Simulation summary

| Formula | Symmetry | System | Theory | Mean outward displacement of first-shell atoms from the defect site [Å] | max. displacement of host atoms [Å] |
|---|---|---|---|---|---|
| magnesium oxide (MgO) | Fm-3m | Va_O^{×} defect, 32-atom cell | DFT (PBEsol) | 0.012 | 0.012 |
| ordered In0.5Al0.5P0.5As0.5 | Pm | Va_Al^{×} defect (site 2 of 3), 24-atom cell | DFT (PBE) | -0.257 | 0.495 |